compound & system & theory & remark & result \\
\hline
adsorbed layer of CH3C on Si-terminated CoSi2(111) & supercell area of 1.12 nm² & optB88-vdW//rev-vdW-DF2 & not checked against measurements; lies above a mixture of thinner and denser layers in rev-vdW-DF2 & average formation energy per adsorbate at a coverage of 1.8 nm⁻², relative to gas-phase CH4 and H2 2.44 eV \\
iodine adatom layer on the TiN(100) surface exposing both nitrogen and titanium & supercell area of 1.07 nm² & rev-vdW-DF2 & not checked against measurements & mean formation energy per adsorbate at 6.5 per nm², against I2(g) -1.40 eV; mean formation energy per adsorbate at 7.5 per nm², against I2(g) -1.29 eV; mean formation energy per adsorbate at 8.4 per nm², against I2(g) -1.16 eV \\
Pt(111) with an adlayer of N atoms & supercell area of 1.29 nm² & rev-vdW-DF2 & - & mean formation energy per adsorbate at 11.7 per nm², against N2(g) 1.20 eV; mean formation energy per adsorbate at 14.8 per nm², against N2(g) 1.42 eV \\
NH/Rh(111) & supercell area of 1.01 nm² & rev-vdW-DF2 & - & average formation energy per adsorbate at a coverage of 1.0 nm⁻², relative to gas-phase NH3 and H2 -0.25 eV; average formation energy per adsorbate at a coverage of 4.0 nm⁻², relative to gas-phase NH3 and H2 -0.15 eV; average formation energy per adsorbate at a coverage of 6.0 nm⁻², relative to gas-phase NH3 and H2 -0.05 eV; average formation energy per adsorbate at a coverage of 7.9 nm⁻², relative to gas-phase NH3 and H2 0.08 eV; average formation energy per adsorbate at a coverage of 9.9 nm⁻², relative to gas-phase NH3 and H2 0.28 eV; average formation energy per adsorbate at a coverage of 13.9 nm⁻², relative to gas-phase NH3 and H2 0.68 eV \\
atomic carbon adsorbed as a layer on Si-terminated NiSi2(111) & supercell area of 1.15 nm² & rev-vdW-DF2 & not checked against measurements; the surface itself rearranges; lies above a mixture of thinner and denser layers in rev-vdW-DF2; may be far too high, as forms that rebuild the surface were set aside & average formation energy per adsorbate at a coverage of 5.2 nm⁻², relative to gas-phase CH4 and H2 2.69 eV \\
an adlayer of CH3CH(CH2)CH3 on Al/Ir-terminated IrAl(110) & 1.02 nm² cell & optB88-vdW//rev-vdW-DF2 & not checked against measurements & average formation energy per adsorbate at a coverage of 1.0 nm⁻², relative to gas-phase CH4 and H2 2.08 eV; average formation energy per adsorbate at a coverage of 2.0 nm⁻², relative to gas-phase CH4 and H2 1.99 eV; average formation energy per adsorbate at a coverage of 2.9 nm⁻², relative to gas-phase CH4 and H2 1.95 eV; average formation energy per adsorbate at a coverage of 3.9 nm⁻², relative to gas-phase CH4 and H2 1.91 eV; average formation energy per adsorbate at a coverage of 4.9 nm⁻², relative to gas-phase CH4 and H2 2.21 eV; average formation energy per adsorbate at a coverage of 5.9 nm⁻², relative to gas-phase CH4 and H2 2.72 eV \\
cyclopentadienyl on NiSi(111) with mixed Ni–Si termination & supercell area of 1.54 nm² & r²SCAN+rVV10//rev-vdW-DF2 & not checked against measurements & average formation energy per adsorbate at a coverage of 0.6 nm⁻², relative to gas-phase CH4 and H2 4.70 eV; average formation energy per adsorbate at a coverage of 1.3 nm⁻², relative to gas-phase CH4 and H2 4.75 eV; average formation energy per adsorbate at a coverage of 1.9 nm⁻², relative to gas-phase CH4 and H2 4.80 eV; average formation energy per adsorbate at a coverage of 2.6 nm⁻², relative to gas-phase CH4 and H2 4.84 eV \\
adlayer of MoCp on Si-terminated tetragonal MoSi2(112) & supercell area of 1.24 nm² & RPBE//rev-vdW-DF2 & not checked against measurements & mean energy of formation per adsorbate from Mo(s), CH4(g) and H2(g) at 0.8 per nm² 4.55 eV; mean energy of formation per adsorbate from Mo(s), CH4(g) and H2(g) at 1.6 per nm² 4.67 eV; mean energy of formation per adsorbate from Mo(s), CH4(g) and H2(g) at 2.4 per nm² 4.90 eV; mean energy of formation per adsorbate from Mo(s), CH4(g) and H2(g) at 3.2 per nm² 5.07 eV; mean energy of formation per adsorbate from Mo(s), CH4(g) and H2(g) at 4.0 per nm² 5.82 eV \\